Calculated properties

In<sub>2</sub>HgTe<sub>2</sub> (space group P2<sub>1</sub>/m, no. 11); GGA-PBEsol; density of states within about 0.2 eV of the Fermi level 0.376 states/eV per atom; shear modulus (Hill average) 9.19 GPa; Young's modulus (Hill average) 25.40 GPa; Poisson's ratio (Hill average) 0.382; longitudinal speed of sound in a polycrystal 2.507 km/s; transverse speed of sound in a polycrystal 1.095 km/s
Sc8Zr2MgZn (space group I4/mmm); MACE-MPA-0 (machine-learned potential); lowest optical phonon at the zone centre (negative if imaginary) 73.79 cm⁻¹
Pb<sub>7</sub>STe<sub>6</sub> (space group R-3m, no. 166); PET-OMAD-S (machine-learned potential); elastic constant C44 41.23 GPa; Poisson's ratio (Hill average) 0.294; longitudinal speed of sound in a polycrystal 2.918 km/s; transverse speed of sound in a polycrystal 1.577 km/s; elastic Debye temperature 164.7 K
CsRb<sub>2</sub>Au<sub>3</sub>As<sub>2</sub> (space group R-3m, no. 166); GGA-PBEsol (remark: doubtful); static dielectric constant 13.8
ScAu<sub>5</sub> (space group F-43m, no. 216); SevenNet-0 (machine-learned potential); formation energy -0.32 eV/atom
Sc<sub>2</sub>PdAu (space group P4/mmm, no. 123); rMS-RPBEl; formation energy -0.91 eV/atom
BiSeO (space group I4/mmm), -1% uniaxial strain along [001]; GGA-PBEsol; lattice constant a 3.984 Å; lattice constant c 15.23 Å; density 8.354 g/cm³; mean distance to the nearest neighbour 2.353 Å; shortest distance from Se to its first shell of neighbours 2.350 Å; longest distance from Se to its first shell of neighbours 2.350 Å
PbMgC2O6 (space group R-3); GGA-PBEsol; shear modulus (Hill average) 36.56 GPa; Young's modulus (Hill average) 96.33 GPa; elastic constant C11 189.0 GPa; elastic constant C12 71.81 GPa; elastic constant C13 61.19 GPa